{"compound": "ZnInGaTe4", "space_group": "I-4", "method": "PET-OMAD-S (machine-learned potential)", "formation energy from the elements [eV atom⁻¹]": -0.33}
{"compound": "Cd4HgZnSe3Te3", "space_group": "Cm", "method": "r²SCAN", "formation energy from the elements [eV atom⁻¹]": -0.56}
{"compound": "orthorhombic PdSn", "method": "MACE-MPA-0 (machine-learned potential)", "formation energy from the elements [eV atom⁻¹]": -0.53}
{"compound": "V2TaNbS8", "space_group": "Immm", "method": "GGA-PBE", "remark": "doubtful: it includes the strain energy of another functional's geometry", "formation energy from the elements [eV atom⁻¹]": -0.81}
{"compound": "HfZrCl8", "space_group": "P2", "method": "LDA", "remark": "doubtful: it includes the strain energy of another functional's geometry", "formation energy from the elements [eV atom⁻¹]": -2.02}
{"compound": "Ca2SbBr", "space_group": "P-6m2", "method": "GGA-PBEsol", "formation energy from the elements [eV atom⁻¹]": -1.32}
{"compound": "Sr2ZrPbO6", "space_group": "Fm-3m", "method": "GGA-PBEsol", "formation energy from the elements [eV atom⁻¹]": -2.55}
{"compound": "Ti2MnCo", "space_group": "P4/mmm", "method": "GGA-PBEsol", "formation energy from the elements [eV atom⁻¹]": -0.43}
{"compound": "NbWSe4", "space_group": "Cm", "system": "two-dimensional crystal, 1L", "method": "r²SCAN", "remark": "doubtful: it includes the strain energy of another functional's geometry", "formation energy from the elements [eV atom⁻¹]": -0.77}
{"compound": "SrCa3As2H2", "space_group": "Fmmm", "method": "GGA-PBEsol", "formation energy from the elements [eV atom⁻¹]": -0.89}
{"compound": "Bi2OS2", "system": "two-dimensional crystal", "method": "SevenNet-l3i5 (machine-learned potential)", "formation energy from the elements [eV atom⁻¹]": -0.59}
{"compound": "TaNb3V2C6", "space_group": "C2/m", "method": "GGA-PBEsol", "formation energy from the elements [eV atom⁻¹]": -0.57}